Simulation summary

- clean iridium (111) surface, inhibitor layer of aniline (bound by aniline → aniline*), surface cell area 1.59 nm²: RPBE//r2SCAN+rVV10 (remark: r2SCAN+rVV10 missed its lab check on layers' densities and losses) reaction energy per added molecule from 0 to 0.6 per nm² -0.34 eV
- clean (-111) surface of monoclinic ZrO2, ordered monolayer of the phosphonic acid C18H39O3P (R-PO(OH)2 → RPO3H* + H*, R = octadecyl, H* on a surface anion): rev-vdW-DF2 (remark: not checked against measurements; a small difference, which magnifies errors; at one density or more, a proton has passed between the heads, so the equation gives their average form; at one density or more, protons moved, so the layer isn't quite the equation's product) differential reaction energy per molecule from 2.25 to 4.51 molecules/nm² (negative = favorable) -3.1 eV
- clean molybdenum (110) surface, inhibitor layer of (dimethylamino)trimethylsilane (bound by SiMe3(NMe2) → SiC5H14N* + ½ H2), surface cell area 1.54 nm²: rev-vdW-DF2//r2SCAN+rVV10 (remark: r2SCAN+rVV10 missed its lab check on layers' densities and losses) reaction energy per added molecule from 0 to 0.7 per nm² -1.46 eV, reaction energy per added molecule from 0.7 to 1.3 per nm² -1.21 eV, reaction energy per added molecule from 1.3 to 2 per nm² -1.09 eV, reaction energy per added molecule from 2 to 2.6 per nm² -0.25 eV
- clean tungsten (110) surface, inhibitor layer of N,N-dimethylaniline (bound by PhNMe2 → C8H10N* + ½ H2), surface cell area 1.48 nm²: optB88-vdW//r2SCAN+rVV10 (remark: r2SCAN+rVV10 missed its lab check on layers' densities and losses) reaction energy per added molecule from 0 to 0.7 per nm² -2.69 eV, reaction energy per added molecule from 0.7 to 1.3 per nm² -2.53 eV, reaction energy per added molecule from 1.3 to 2 per nm² -1.96 eV
- bare monoclinic HfO2(-111), ordered monolayer of the carboxylic acid C3H6O2 (R-COOH → RCOO* + H*, R = ethyl, H* on a surface anion): rev-vdW-DF2 (remark: not checked against measurements; a small difference, which magnifies errors) differential reaction energy per molecule from 2.29 to 4.58 molecules/nm² (negative = favorable) -1.6 eV
- bare anatase TiO2(101) slab, ordered monolayer of the phosphonic acid C2H7O3P (R-PO(OH)2 → RPO3H* + H*, R = ethyl, H* on a surface anion): optB88-vdW on rev-vdW-DF2 geometries (remark: not checked against measurements; a small difference, which magnifies errors) differential reaction energy per molecule from 2.58 to 3.45 molecules/nm² (negative = favorable) -2.5 eV
- bare Ru(0001), inhibitor layer of trichloro(propyl)silane (bound by Si(nPr)Cl3 → SiC3H7Cl* + 2 Cl*), 1.57 nm² cell: optB88-vdW//r2SCAN+rVV10 (remark: r2SCAN+rVV10 missed its lab check on layers' densities and losses; the first product reacted further) reaction energy per added molecule from 0 to 0.6 per nm² -3.65 eV, reaction energy per added molecule from 0.6 to 1.3 per nm² -3.59 eV, reaction energy per added molecule from 1.3 to 1.9 per nm² -2.78 eV
- OH-terminated amorphous Al2O3 (7.2 OH nm⁻²), inhibitor layer of ethanol (bound by EtOH + OH* → C2H5O* + H2O), surface cell area 1.11 nm²: optB88-vdW//r2SCAN+rVV10 (remark: r2SCAN+rVV10 missed its lab check on layers' densities and losses; one patch of a glass that a learned potential made; the slab has a lower form) reaction energy per added molecule from 5.4 to 6.3 per nm² 0.33 eV
- bare TiN(100), ordered monolayer of the thiol C8H18S (R-SH → RS* + ½ H2, R = octyl): BEEF-vdW on rev-vdW-DF2 geometries (remark: not checked against measurements; a small difference, which magnifies errors) differential reaction energy per molecule from 3.20 to 3.74 molecules/nm² (negative = favorable) -1.4 eV, differential reaction energy per molecule from 3.74 to 4.48 molecules/nm² (negative = favorable) -1.1 eV
- bare Cu(111), ordered monolayer of the phosphonic acid C12H24F3O3P (R-PO(OH)2 → RPO3H* + ½ H2, R = 12,12,12-trifluorododecyl): r2SCAN+rVV10 on rev-vdW-DF2 geometries (remark: not checked against measurements; a small difference, which magnifies errors) differential reaction energy per molecule from 3.04 to 3.64 molecules/nm² (negative = favorable) -3.1 eV, differential reaction energy per molecule from 3.64 to 4.55 molecules/nm² (negative = favorable) -2.5 eV
- bare Cu2O(111) surface, ordered monolayer of the carboxylic acid C11H5F17O2 (R-COOH → RCOO* + H*, R = 1H,1H,2H,2H-perfluorodecyl, H* on a surface anion): BEEF-vdW on rev-vdW-DF2 geometries (remark: not checked against measurements; a non-stoichiometric surface may be more stable; a small difference, which magnifies errors; at one density or more, protons moved, so the layer isn't quite the equation's product; at one density or more, includes a rearrangement of the surface; at one density or more, the reference surface relaxed to a lower form) differential reaction energy per molecule from 1.61 to 2.15 molecules/nm² (negative = favorable) -2.3 eV
- amorphous MoO3 with 4.1 OH/nm² (model of the native oxide on Mo), inhibitor layer of butanethiol (bound by BuSH + OH* → C4H9S* + H2O), surface cell area 1.46 nm²: optB88-vdW//r2SCAN+rVV10 (remark: r2SCAN+rVV10 missed its lab check on layers' densities and losses; one patch of a glass that a learned potential made; the full layer is unfavourable at 200 °C and 100 Pa; this layer may not form) reaction energy per added molecule from 3.4 to 4.1 per nm² 0.07 eV
- bare Co(0001) substrate, ordered monolayer of the phosphonic acid C11H23O3P (R-PO(OH)2 → RPO3H* + ½ H2, R = undec-10-enyl): BEEF-vdW on rev-vdW-DF2 geometries (remark: not checked against measurements; a small difference, which magnifies errors) differential reaction energy per molecule from 3.17 to 3.81 molecules/nm² (negative = favorable) -0.9 eV, differential reaction energy per molecule from 3.81 to 4.76 molecules/nm² (negative = favorable) -3.3 eV
- amorphous Si3N4 with 4.3×10¹⁴ cm⁻² NH2 and 4.3×10¹⁴ cm⁻² NH, inhibitor layer of ethanol (bound by EtOH → C2H5O* + H*, opening a bond of the surface), surface cell area 1.16 nm²: rev-vdW-DF2//r2SCAN+rVV10 (remark: r2SCAN+rVV10 missed its lab check on layers' densities and losses; one patch of a glass that a learned potential made; sensitive to the site; the slab has a lower form; this layer may not form) reaction energy per added molecule from 0 to 0.9 per nm² -1.71 eV
- a-SiO2 substrate with 4.1 Si-CH3 sites per square nanometre, inhibitor layer of aniline (bound by aniline → C6H6N* + H*, opening a bond of the surface), surface cell area 1.45 nm²: r2SCAN+rVV10 (remark: this method missed its lab check on layers' densities and losses; one patch of a glass that a learned potential made; sensitive to the site; the slab may have a lower form; this layer may not form) reaction energy per added molecule from 0 to 0.7 per nm² -1.29 eV, reaction energy per added molecule from 0.7 to 1.4 per nm² -0.58 eV, reaction energy per added molecule from 1.4 to 2.1 per nm² -0.59 eV, reaction energy per added molecule from 2.1 to 2.8 per nm² -0.11 eV, reaction energy per added molecule from 2.8 to 3.4 per nm² 0.54 eV
- Si(100)-(2×1) with one Si–OH and one Si–H per dimer and all Si–OH sites along the same edge of the row, inhibitor layer of butanethiol (bound by BuSH + OH* → C4H9S* + H2O), surface cell area 1.18 nm²: optB88-vdW//r2SCAN+rVV10 (remark: r2SCAN+rVV10 missed its lab check on layers' densities and losses; this layer may not form) reaction energy per added molecule from 0 to 0.8 per nm² -0.30 eV, reaction energy per added molecule from 0.8 to 1.7 per nm² -0.36 eV, reaction energy per added molecule from 1.7 to 2.5 per nm² -0.22 eV, reaction energy per added molecule from 2.5 to 3.4 per nm² -0.27 eV